Calculated properties

compound  space group  method  result
ordered In0.75Al0.25As  I-42m, #121  PBEsol  a 5.983 Å; c-axis length 11.95 Å; density 5.209 g/cc; average nearest-neighbor distance ⟨dNN⟩ 2.531 Å
MnAu2Ga  Fm-3m, #225  r2SCAN  a 6.405 Å; density 13.11 g/cc; average nearest-neighbor distance ⟨dNN⟩ 2.773 Å; shortest bond length from Au to its first coordination sphere 2.773 Å; maximum first-shell bond length around gold 2.773 Å